First-principles data

## ScSbO4 [P2/c], (110) surface
r²SCAN results
γ_surf: 1.5 J m⁻²

## AlSi5B23 (1-11) [P1, No. 1]
r²SCAN+rVV10 results
remark: may be polar
γ_surf: 2.3 J m⁻²

## LiCuBe4 (100) [F-43m, No. 216]
r²SCAN results
γ_surf: 2.2 J m⁻²

## MgPtTe (110) [F-43m, No. 216]
r²SCAN+rVV10 results
γ_surf: 0.8 J m⁻²

## Ti2Cu3Al [P63/mmc], (20-23) surface
r²SCAN results
γ_surf: 2.1 J m⁻²

## Nb3Ni [Pm-3n], (100) surface, no spin
r²SCAN results
γ_surf: 2.6 J m⁻²

## CsIO3 [P21/m], (011) surface
r²SCAN results
γ_surf: 0.1 J m⁻²

## ScW2CoB3 [Cmcm], (131) surface
r²SCAN results
γ_surf: 3.0 J m⁻²

## Be4As2S (11-20) [P3m1, No. 156]
r²SCAN+rVV10 results
γ_surf: 0.7 J m⁻²

## BNO4 (111) [Cc, No. 9]
r²SCAN+rVV10 results
remark: perhaps lowered by a distortion
γ_surf: 0.4 J m⁻²

## LaMnSiB3 [I4/mmm], (001) surface
r²SCAN results
γ_surf: 1.8 J m⁻²

## CoMnN2 (102) [I-42d, No. 122]
r²SCAN results
γ_surf: 1.6 J m⁻²

## Sr6Sn2NF (331) [Fm-3m, No. 225]
r²SCAN+rVV10 results
γ_surf: 0.9 J m⁻²

## ScRe2Os2B3C2 (20-23) [P63/mmc, No. 194]
r²SCAN results
γ_surf: 3.0 J m⁻²

## Ti5VN8 (100) [F-43m, No. 216]
r²SCAN results
γ_surf: 0.9 J m⁻²

## Zn2Ga2Al2As4SeS [P3m1], (11-20) surface
r²SCAN results
γ_surf: 0.7 J m⁻²

## MnCr2VTe4 (101) [P-1, No. 2]
r²SCAN results
γ_surf: 0.4 J m⁻²

## LiGeTe2 (100) [P2/m, No. 10]
r²SCAN+rVV10 results
γ_surf: 0.3 J m⁻²

## SrYCuFeO5 (103) [P4mm, No. 99]
r²SCAN+U results
remark: may be polar
γ_surf: 1.1 J m⁻²

## Mn2Fe5 (11-1) [P-1, No. 2]
r²SCAN results
γ_surf: 2.2 J m⁻²

## Be6C2O3 (11-20) [R-3c, No. 167]
r²SCAN results
remark: perhaps lowered by a distortion
γ_surf: 0.0 J m⁻²

## PbGeO4 (001) [P2/c, No. 13]
r²SCAN results
remark: may be polar
γ_surf: 1.3 J m⁻²

## CsRbCu4F12 (101) [Pmn21, No. 31]
r²SCAN+rVV10 results
remark: may be polar
γ_surf: 0.5 J m⁻²

## Cs2HgSn (310) [Cmcm, No. 63]
r²SCAN results
γ_surf: 0.2 J m⁻²